Simulation summary

| Formula | Space group | Case | Method | Remark | on-site force constant of Zr along the softest direction [eV/Å²] | on-site force constant of Zr along the intermediate principal axis [eV/Å²] | Largest eigenvalue of the on-site force-constant matrix of Zr [eV/Å²] |
|---|---|---|---|---|---|---|---|
| c-BN | - | zirconium substitutional on boron, electrically neutral, paramagnetic with 1 unpaired e⁻ | HSE06 | from a small supercell, whose images affect the defect strongly; the force constants are rough | 31.6 | 33.2 | 46.3 |
| MgO | Fm-3m | zirconium substitutional on magnesium, q = +1, 1 unpaired spin | HSE06 | - | 23.4 | 25.9 | 25.9 |